Compound; Symmetry; Case; Method; Remark; Result; experimental value
IrHf3; No. 121; (100) slab; r2SCAN; -; surface energy 2.00 J/m2; -
rutile titanium(IV) oxide; -; -; HSE06; -; "electronic permittivity 6.01; lowest optical vibration at Γ 74 cm⁻¹; highest vibration at Γ, with the longitudinal shift 828 cm⁻¹"; electronic permittivity = 7.37 (rutile, weighted mean over directions)
ordered Hf0.5Ti0.5O2; No. 18; (011) slab; r2SCAN; perhaps lowered by a distortion; surface energy 1.25 J/m2; -
hexagonal NiMnSi; -; -; r2SCAN; -; volume 11.9 Å³/atom; -
Al2Zn3Te6; No. 146; -; r2SCAN; -; "electronic permittivity 7.29; lowest optical vibration at Γ 45 cm⁻¹; highest vibration at Γ, with the longitudinal shift 322 cm⁻¹"; -
BiSb3Te3; R-3m; -; Boltzmann equation in r2SCAN+rVV10; "without scattering by electrons; metallic, and in good metals electrons carry most of the heat; the lattice part leaves out scattering by electrons, so may be too high"; mean lattice thermal conductivity in r2SCAN with dispersion forces at 300 K 1.5 W/(m K); -
popovite (Cu5O10As2); -; -; r2SCAN+U with independent particles and r2SCAN+U's gap, where absorption reaches 1 per μm; by direct transitions alone, 0.24 eV above the indirect gap; photon energy at which absorption reaches 1 per μm 1.88 eV; -
PtAu3Ga2; Cmc21; -; r2SCAN; -; "density 15.13 g/cm³; energy above competing phases 60 meV/atom; cohesive energy 3.84 eV/atom; states at Fermi level 0.26 per eV per atom"; -
MgCrVO4; Imma; -; r2SCAN+U; -; net moment 0.14 μB/atom; -
Ag2BeGeSe4; I-4; -; AMSET (on HSE06's bands); -; "mobility of electrons in the photodiode 380.6 cm²/(V s); mobility of holes in the photodiode 57.9 cm²/(V s)"; -
Ca2Sb2Te5; No. 164; -; r2SCAN+rVV10; -; net moment 0.00 μB/atom; -
CdLi2I4; No. 62; -; the Bethe-Salpeter equation (on r2SCAN's bands); -; "binding energy of the lowest singlet exciton by the Bethe-Salpeter equation 0.494 eV; height of the first bright exciton above the lowest singlet 0.000 meV; separation of the lowest singlet from the first that isn't dark 0.000 meV; total oscillator strength of the first bright exciton 0.83 per nm³; best-polarised oscillator strength of the first bright exciton 2.5 per nm³"; -